DFT results

With DFT (r2SCAN), we obtain for Li on the Mn site in Mn-Co-Ni compound Mn2Co5Ni (I4/mmm) (1 in 8) a substitution energy of 0.94 eV.